Simulation summary

Compound	Symmetry	Method	Result	observed
TaNbSi$_2$C$_4$	P3m1	DFT-PBEsol	lattice constant a 3.187 Å; lattice constant c 11.05 Å	-
theta-Al$_2$Cu	I4/mcm	DFT (r2SCAN)	lattice constant a 5.987 Å; lattice constant c 4.813 Å; density 4.524 g/cm³; mean distance to the nearest neighbour 2.504 Å; shortest distance between two atoms 2.406 Å	a = 6.063, c = 4.872 Å (CuAl2 type (tI12)), density = 4.36 g/cm³ (θ)